## BaSrPtGe (R3m), Al substituting for Ge, 1 in 7
r2SCAN+SOC results
electronic density of states near the Fermi level (within about 0.4 eV): 0.734 states/eV per atom

## beta-Nb2C (P-31m), Lu substituting for Nb, 1 in 18
r2SCAN meta-GGA results
electronic density of states near the Fermi level (within about 0.4 eV): 0.516 states/eV per atom

## hexagonal ZrTiCSe (P6₃mc), neutral titanium-on-zirconium antisite defect (TiZr), calculated in a cell of 32 atoms
HSE06 hybrid DFT results
electronic density of states near the Fermi level (within about 0.4 eV): 0.231 states/eV per atom

## monoclinic MoW₃Pt₈ (C2/m)
TM results
electronic density of states near the Fermi level (within about 0.4 eV): 0.538 states/eV per atom

## rhombohedral Nb₃Mo₃PtAl (R3)
GGA-PBEsol results
electronic density of states near the Fermi level (within about 0.4 eV): 1.056 states/eV per atom

## Ba3Mg4La (P4/mmm), Zr substituting for La, 1 in 4
GGA-PBEsol results
electronic density of states near the Fermi level (within about 0.4 eV): 0.971 states/eV per atom

## trigonal Cu₂Al₃ (P-3m1)
WC results
electronic density of states near the Fermi level (within about 0.4 eV): 0.267 states/eV per atom

## tetragonal Ag₅ZnP (P4/mmm)
BEEF-vdW results
electronic density of states near the Fermi level (within about 0.4 eV): 0.318 states/eV per atom

## tetragonal ScZr₃Rh₁₂ (P4/mmm), titanium-on-zirconium substitution (TiZr) (site 2 of 2), site fraction 1/6
r2SCAN meta-GGA results
electronic density of states near the Fermi level (within about 0.4 eV): 0.847 states/eV per atom

## cubic W₃Ge (Pm-3n), neutral tungsten-on-germanium antisite defect (WGe), calculated in a cell of 32 atoms
HSE06 hybrid DFT results
electronic density of states near the Fermi level (within about 0.4 eV): 0.431 states/eV per atom

## orthorhombic TaW₃S₄Se₄ (Imm2), neutral tantalum interstitial (Taᵢ), calculated in a cell of 24 atoms
r2SCAN+D3(BJ) results
electronic density of states near the Fermi level (within about 0.4 eV): 0.268 states/eV per atom

## D022 NbPd3 (I4/mmm), Ru substituting for Pd (site 2 of 2), 1 in 27
HISS results
electronic density of states near the Fermi level (within about 0.4 eV): 0.329 states/eV per atom

## L12 Fe3Pt (Pm-3m), Sb substituting for Fe, 1 in 24
DFT-LDA results
remark: doubtful: the cells may differ in a second way, such as a distortion that only some of them made, so their differences needn't come from the stated change
electronic density of states near the Fermi level (within about 0.4 eV): 1.254 states/eV per atom
spin polarization ratio near the Fermi energy: -32.19 %
total spin magnetic moment of the cell: 61.46 Bohr magnetons
maximum atom-resolved spin moment: 2.692 Bohr magnetons

## YRu4P12 (Im-3), Cl substituting for P, 1 in 24
GGA-PBEsol results
electronic density of states near the Fermi level (within about 0.4 eV): 0.120 states/eV per atom

## triclinic Ni₅Sb₂ (P-1)
OFR2 results
electronic density of states near the Fermi level (within about 0.4 eV): 0.761 states/eV per atom

## HfCo3Al2 (P-3m1), neutral Hf-on-Al antisite (next to 3 Al, 8 Co and 3 Hf), 36-atom cell
r2SCAN meta-GGA results
electronic density of states near the Fermi level (within about 0.4 eV): 0.402 states/eV per atom
spin polarization ratio near the Fermi energy: 46.83 %
total spin magnetic moment of the cell: 7.306 Bohr magnetons
maximum atom-resolved spin moment: 0.905 Bohr magnetons

## Pd3AuBi6Sb2 (R-3), Hg substituting for Au, 1 in 4
HSE06 hybrid DFT results
electronic density of states near the Fermi level (within about 0.4 eV): 0.381 states/eV per atom

## monoclinic Ag₄In₅ (C2/m)
HSE06 hybrid DFT results
electronic density of states near the Fermi level (within about 0.4 eV): 0.276 states/eV per atom

## monoclinic Sc₄PAsBi₂ (P2/m), neutral bismuth vacancy (VBi) (site 2 of 2), calculated in a cell of 32 atoms
HSE03 results
electronic density of states near the Fermi level (within about 0.4 eV): 0.313 states/eV per atom

## Ti2InS (R-3m), Hf substituting for Ti, 1 in 14
r2SCAN+SOC results
electronic density of states near the Fermi level (within about 0.4 eV): 0.786 states/eV per atom

## C15b-type YbCu₄In, neutral indium-on-ytterbium antisite defect (InYb), calculated in a cell of 24 atoms
r2SCAN-L results
electronic density of states near the Fermi level (within about 0.4 eV): 0.405 states/eV per atom

## orthorhombic ZrPtGa₂ (Pnma)
r2SCAN meta-GGA results
electronic density of states near the Fermi level (within about 0.4 eV): 0.223 states/eV per atom

## monoclinic Ba₂N₂F (C2/c)
vdW-DF-C09 results
electronic density of states near the Fermi level (within about 0.4 eV): 0.357 states/eV per atom

## 2H-NbS₂ (P6₃/mmc), selenium-on-sulfur substitution (SeS), site fraction 1/16
MS-B86bl results
remark: doubtful: the cells may differ in a second way, such as a distortion that only some of them made, so their differences needn't come from the stated change
electronic density of states near the Fermi level (within about 0.4 eV): 0.636 states/eV per atom